r2SCAN+rVV10 gives Mg in place of Al paired with O in place of N at the 180° domain wall on (21-30) in wurtzite AlN (an IDB* with a kink every 2½ cells, whose step moves those kinks, charge 0, defect at (0.333, 0.667, 0) and (0.333, 0.667, -0.5) of the non-polar parent's cell, one defect per 82 Å² of wall) (remark: not checked against measurements) a defect-to-DW binding energy (positive means attraction) of 0.081 eV and a magnitude of the defect energy difference between the two domains of 0.513 eV.
r2SCAN+rVV10 predicts that Sc_Al–V_N pair at the 180° (21-30) DW in wurtzite-phase AlN (IDB* model, kink interval 2½ cells, step mechanism: kink motion, charge: +1, sites: (0.333, 0.667, 0) and (-0.333, 0.333, 0) in nonpolar parent cell coordinates, wall area per defect: 82 Å²) (remark: not checked against measurements; uncorrected for its images' field, which can attract the wall) has a defect-to-DW binding energy (positive means attraction) of 0.326 eV and a magnitude of the defect energy difference between the two domains of 0.000 eV.
HSE06 on r2SCAN+rVV10 geometries predicts that Hf in place of Zr at the 180° domain wall on (110) in polar orthorhombic (Pca21) Hf0.5Zr0.5O2 (with the tetragonal pattern reversed and the polar layers in register, cations ordered in planes that alternate along c, charge 0, defect at (0.5, 0, 0.5) of the non-polar parent's cell, one defect per 74 Å² of wall) (remark: not checked against measurements) has a defect-to-DW binding energy (positive means attraction) of 0.006 eV and a magnitude of the defect energy difference between the two domains of 0.001 eV.
r2SCAN on r2SCAN+rVV10 geometries gives a vacant Ga site at the (21-30)-oriented 180° domain wall in w-GaN (IDB*-type boundary kinked every 2½ cells, advancing by displacement of its kinks, defect in the -3 charge state, 87 Å² of wall per defect) (remark: not checked against measurements; uncorrected for its images' field, which can attract the wall) a defect-to-DW binding energy (positive means attraction) of 0.581 eV and a magnitude of the defect energy difference between the two domains of 0.000 eV.